Simulation summary

- reduced-density amorphous InGaZnO4 (ρ = 5.24 g cm⁻³), In atom (bonded to 5 O; 3.87 Å from the defect) at interstitial H (charge +1; as a hydroxyl; nearest metals In at 2.6 Å, Zn at 2.7 Å, Zn at 2.7 Å, Zn at 2.7 Å and Ga at 3.3 Å): DFT (r2SCAN) (remark: such values missed their lab check, which had only other elements; a learned potential made the glass) quadrupole coupling constant C_Q of ¹¹⁵In -235 MHz, electric-field-gradient (EFG) asymmetry η 0.73